Calculated properties

gaseous RuO4, name: ruthenium tetroxide by ωB97M-V//ωB97X-D3(BJ) (remark: not checked against measurements; the double hybrid and the other functionals disagree; spin-contaminated) -> adiabatic IP 12.07 eV
a-InGaZnO4 cooled at a rate of 3 × 10¹² K/s, Zn atom (neighbours O at 1.92, 1.99, 2.01 and 2.25 Å; nearest metal Zn at 3.04 Å; 3.04 Å from the defect) at an O vacancy (charge +2; the missing O was bonded to 1 In, 1 Ga and 2 Zn; nearest metals Zn at 1.8 Å, Zn at 1.8 Å, Ga at 2.7 Å, In at 3.0 Å and Zn at 3.0 Å) by HSE06 ΔSCF on r2SCAN geometries (remark: not checked against measurements; a learned potential made the glass; includes a lasting rearrangement of the glass; without the cell's charged background, about 0.2 eV higher per unit of positive charge) -> core-electron binding energy shift ΔCEBE of Zn 2p from the Zn mean in the defect-free film 0.76 eV
wurtzite AlN, (0001) film at +3% biaxial strain, single domain by r2SCAN+rVV10 -> frozen-ion piezoelectric stress coefficient e33 -0.27 C m⁻², internal-relaxation part of the piezoelectric stress coefficient e33 2.40 C m⁻², elastic constant C33 without internal-strain relaxation 414 GPa
Ru (0001), bare, reaction phenol → OPh* + H* (by O-H scission), 1.01 nm² cell by optB88-vdW//r2SCAN+rVV10 (remark: not checked against measurements) -> reaction energy to the adsorbed products relative to the separated reactants (annealed surface) -2.98 eV
Mo [Im-3m], free-standing 1.18 nm thick (111) film, 13 atomic layers by RPBE on rescaled r2SCAN geometries -> DOS at EF 0.710 states/(eV atom)
electron-induced ion-pair dissociation of gaseous CF2ICF2I into CF2I⁺ and CF2I⁻, parent molecule: tetrafluoro-1,2-diiodoethane by PBE0-D3(BJ)//ωB97X-D3(BJ) (remark: not checked against measurements) -> 0 K thermochemical threshold energy 9.29 eV
AlHI2* dissociation to AlI2* + H* on the (110) face of the γ phase of TiAl, Al-terminated by rev-vdW-DF2 (remark: this method puts whole depositions too far uphill) -> ΔE_rxn (species adsorbed separately) -0.47 eV
alpha-diplatinum silicide, r2SCAN structure by HSE -> ρ₀λ product along a (constant mean free path approximation) 18.0 ×10⁻¹⁶ Ω m², c-axis ρ₀λ figure of merit in the constant-mean-free-path approximation 6.18 ×10⁻¹⁶ Ω m², ρ·λ (constant-MFP model, with ρ taken as 3/Tr σ) 11.0 ×10⁻¹⁶ Ω m²
borophosphosilicate glass (Si28B6P4O75, B:P:Si = 3:2:14), reaction B-O + H2 → B-H + H-O of one molecule with one B-O bond, at one 1.35 Å bond picked as typical, with the attacked B bonded to 3 O, and the leaving O to 1 B and 1 Si at an angle of 142° to the bond by PBE0-D3(BJ) on r2SCAN+rVV10 geometries (remark: not checked against measurements; the glass is a bond-switching model) -> pre-reactive complex energy relative to the separated reactants (free molecule and empty glass) -0.12 eV
NH2 on clean Ni(111), coverage 1.20 per nm², intact by RPBE (remark: the same calculation in r2SCAN+rVV10 missed its lab check) -> ΔE_ads (negative means binding) -2.39 eV
Ta(NH2)F5* → Ta(NH)F5* + H* on the N-terminated ε-TaN(10-11) surface by harmonic transition-state theory on RPBE//rev-vdW-DF2 (remark: a bond is so stretched that an adsorbate may be little more than its pieces; the barrier may be far too high, as the path may not begin at the reactant's lowest pose; further bonds break past the saddle) -> log10 k_fwd (s⁻¹) at 200 °C 0.8, log10 k_fwd (s⁻¹) at 300 °C 3.1, log10 k_fwd (s⁻¹) at 400 °C 4.8
Mo3CoB3 [Cmcm], r2SCAN structure, axes a < b < c by PBEsol + Boltzmann transport with a constant mean free path (remark: not checked against measurements) -> orbital magnetoresistance with the field perpendicular to the current (three-axis average, field × mean free path = 100 T nm) 3.9 %, orbital magnetoresistance with the field perpendicular to the current (three-axis average, field × mean free path = 1000 T nm) 83 %, longitudinal orbital MR ratio [ρ(B) − ρ(0)]/ρ(0) at Bℓ = 100 T nm, three-axis mean 1.9 %, longitudinal orbital MR ratio [ρ(B) − ρ(0)]/ρ(0) at Bℓ = 1000 T nm, three-axis mean 26 %